Computed values

Formula, Space group, System, Functional, Remark, Result
KCuO, I4/mmm, in the RbCuO lattice, mBJ, doubtful, hole mass (harmonic mean over directions) 2.004 m_e
SnSb2Te4, -, two-dimensional structure, DFT-PBE, -, hole mass (harmonic mean over directions) 0.157 m_e
InGa2BN4, P3m1, P = 12 GPa, LAK, -, hole mass (harmonic mean over directions) 0.668 m_e
Rb2MoO4, Fd-3m, -, DFT-PBE, -, hole mass (harmonic mean over directions) 3.175 m_e; shear modulus (Hill average) 18.24 GPa; Young's modulus (Hill average) 47.06 GPa; elastic constant C11 70.94 GPa; elastic constant C12 20.56 GPa